{"formula": "tetragonal Ba2MnO4", "sg": "#139", "case": "double counting: following, kelvin: 600", "xc": "r2SCAN+DMFT at 600 K, paramagnetic", "largest long-lived local moment of the paramagnet along a single axis from dynamical mean-field theory [μB]": 2.93, "largest equal-time local moment along one axis in DMFT [μB]": 3.13}
{"formula": "monoclinic HfVO4", "sg": "#13", "case": "double counting: following, bands: r2scan, kelvin: 600", "xc": "r2SCAN+DMFT at 600 K, paramagnetic", "largest long-lived local moment of the paramagnet along a single axis from dynamical mean-field theory [μB]": 0.98, "largest equal-time local moment along one axis in DMFT [μB]": 1.52}
{"formula": "SrV2O5", "sg": "Pmmn", "xc": "r2SCAN+DMFT at 600 K, paramagnetic", "largest long-lived local moment of the paramagnet along a single axis from dynamical mean-field theory [μB]": 0.99}
{"formula": "tetragonal Mg2MnF6", "sg": "#136", "case": "double counting: following, bands: r2scan, kelvin: 600", "xc": "r2SCAN+DMFT at 600 K, paramagnetic", "largest long-lived local moment of the paramagnet along a single axis from dynamical mean-field theory [μB]": 4.93, "largest equal-time local moment along one axis in DMFT [μB]": 4.93}
{"formula": "CaTi2O4-type ferrosoferric oxide", "case": "u: 6.2, double counting: following, bands: pbesol, kelvin: 600", "xc": "PBEsol+DMFT at 600 K with U = 6.2 eV, paramagnetic", "largest long-lived local moment of the paramagnet along a single axis from dynamical mean-field theory [μB]": 4.70, "largest equal-time local moment along one axis in DMFT [μB]": 4.73}
{"formula": "monoclinic Cu2NiSiO5", "sg": "#12", "xc": "r2SCAN+DMFT at 600 K, paramagnetic", "largest long-lived local moment of the paramagnet along a single axis from dynamical mean-field theory [μB]": 1.89}
{"formula": "perovskite FeTiO3", "sg": "Pnma", "case": "u: 7.3, double counting: following, bands: pbesol, kelvin: 600", "xc": "PBEsol+DMFT at 600 K with U = 7.3 eV, paramagnetic", "largest long-lived local moment of the paramagnet along a single axis from dynamical mean-field theory [μB]": 3.85, "largest equal-time local moment along one axis in DMFT [μB]": 3.87}
{"formula": "triclinic Lu2V2O7", "sg": "#2", "case": "double counting: following, bands: pbesol, kelvin: 600", "xc": "PBEsol+DMFT at 600 K, paramagnetic", "largest long-lived local moment of the paramagnet along a single axis from dynamical mean-field theory [μB]": 1.90, "largest equal-time local moment along one axis in DMFT [μB]": 2.18}
{"formula": "orthorhombic MgVO3", "sg": "#63", "xc": "r2SCAN+DMFT at 600 K, paramagnetic", "largest long-lived local moment of the paramagnet along a single axis from dynamical mean-field theory [μB]": 1.01}
{"formula": "NiVO4", "sg": "C2/c", "case": "double counting: following, bands: r2scan, kelvin: 600", "xc": "r2SCAN+DMFT at 600 K, paramagnetic", "largest long-lived local moment of the paramagnet along a single axis from dynamical mean-field theory [μB]": 0.90}
{"formula": "In2V2O7", "sg": "Fd-3m", "case": "double counting: following, bands: r2scan, kelvin: 600", "xc": "r2SCAN+DMFT at 600 K, paramagnetic", "largest long-lived local moment of the paramagnet along a single axis from dynamical mean-field theory [μB]": 0.95}